DFT results

freestanding (011)-oriented Hf0.5Zr0.5O2 thin film 8 cation layers thick, cut from the ferroelectric orthorhombic Pca2_1 phase, polar axis c, Hf and Zr in alternate planes, with 1 × (3 O replaced by 2 N) on each face per 37 Å² cell | one-shot HSE06 on r2SCAN+rVV10 orbitals and geometries (remark: not checked against measurements) | total energy of the corresponding bulk phase relative to the bulk m-phase (P21/c): 66.1 meV per cation
CH2OH adsorbed on the (010) surface of NiSi with mixed Ni/Si termination (lattice parameters b < a < c) | r2SCAN+rVV10//rev-vdW-DF2 (remark: the same calculation in rev-vdW-DF2 missed its lab check) | reaction energy to form it from the gases CH4, H2O and H2: 0.20 eV
6-atom Co cluster on α-cristobalite SiO2(101) at 4.9 F nm⁻², most stable three-dimensional or standing geometry | r2SCAN+rVV10 | shortest Co-Co bond length in the cluster: 2.24 Å | distance to the nearest surface O atom: 2.00 Å | net Bader charge of the cluster: 0.80 e | cluster-projected net spin moment, Hirshfeld scheme: 13.8 μB | adhesion energy of the cluster to the support, without cluster relaxation energy (positive = attractive): 0.98 eV
clean Cu(111), ordered monolayer of the carboxylic acid C12H24O2 (R-COOH → RCOO* + ½ H2, R = undecyl), coverage 3.64 molecules nm⁻², 1 per surface cell | rev-vdW-DF2 (remark: this kind of calculation missed its lab check; such tilts were far too large) | chain tilt θt away from the perpendicular to the surface: 48 deg
rock salt TiN (space group Fm-3m, No. 225), Li incorporated on the Ti sublattice | GGA-PBEsol (remark: not checked against measurements) | relaxation volume ΔV_rel: -2.0 Å³ | dE_f/dε for biaxial strain in the (001) plane, tension positive: 60 meV/% | dE_f/dε (uniaxial stress ∥ [100], tensile ε > 0): 25 meV/%
orthorhombic Ta3N5, interstitial Al atom | r²SCAN | Bader charge on Al for defect charge state q = +3: 2.49 e
gaseous RhOCl(CO)2 | r2SCAN-D4//ωB97X-D3(BJ) (remark: the singlet is spin-contaminated, so the true gap may be twice this) | singlet–triplet splitting E(S) − E(T): 29.6 kJ/mol
clean W(110), reaction EtSH → SEt* + H* (dissociative adsorption), 1.13 nm² supercell | r2SCAN+rVV10 | zero-point energy correction to the activation energy from the adsorbed state: -0.05 eV | ZPE contribution to the saddle-point energy relative to the separated reactants: 0.00 eV | zero-point vibrational contribution to ΔE_ads in the pre-reaction state: 0.05 eV | zero-point vibrational contribution to the energy of reaction, with the separated reactants as the zero of energy and the product as the final state: -0.01 eV